* interface between YZr and a-SiO2: r2SCAN meta-GGA (remark: a learned potential made the glass) eWF 3.13 eV, vacuum work function of the electrode cleaved from the insulator 2.79 eV, unrelaxed work of adhesion 2.60 J/m^2
* Ge/Si0.21875Ge0.78125 on Si0.21875Ge0.78125(001): HSE06 + SOC electron barrier from Ge into Si0.21875Ge0.78125 -0.000307 eV, hole barrier from Ge into Si0.21875Ge0.78125 0.225 eV, calculated bandgap of Ge 0.708 eV, calculated bandgap of Si0.21875Ge0.78125 0.933 eV
* NbSi2 contact on Ge(001): r²SCAN with HSE06 band edges n-SBH 0.595 eV, p-SBH 0.0574 eV
* Y3Ge5 contact on InP(001): r²SCAN with HSE06 band edges (remark: this method failed a lab check: a barrier's change between two contacts on one III–V crystal; this method failed a lab check: a barrier's change between two nitrides or other such compounds on Si or Ge) n-SBH 0.517 eV, p-SBH 0.820 eV
* interface between AuTi and a-SiO2: r²SCAN with HSE06 band edges (remark: a learned potential made the glass; doubtful) p-SBH 5.10 eV
* Fm-3m YSe(100)/Pm-3n Nb3Sn(100): r²SCAN+rVV10 work of interfacial separation 1.84 J/m^2, shortest interatomic distance across the interface 2.54 Å, work function of YSe minus that of Nb3Sn -1.09 eV
* 2D heterostructure MoSeTe/WSe2: r²SCAN+rVV10 with HSE06 band edges (remark: this method failed a lab check: barrier for holes) hole barrier from WSe2 into MoSeTe -0.211 eV
* I-42m Cu2ZnGeSe4(103) on I-42d CuGaSe2(103), fit 2: r²SCAN+rVV10 with HSE06 band edges hole barrier from Cu2ZnGeSe4 into CuGaSe2 0.151 eV, electron barrier from CuGaSe2 into Cu2ZnGeSe4 -0.418 eV